At the hybrid DFT (HSE06) level, a P atom occupying an Al lattice site in luzonite-type AlAs₄Ga₃ (ordered phase of the alloy) (remark: a charge may not be stable) shows an emission FWHM at 300 K for electron capture in charge state +2 of 0.24 eV.
According to LAK on r2SCAN geometries, an O atom (bonded to 2 Ga at 1.77 to 1.79 Å) in amorphous form of Ga₂O₃ (quenched structure 7, no defects) (remark: such values missed their lab check; a learned potential made the glass) has a C_Q (e²qQ/h) of ¹⁷O of -6.10 MHz.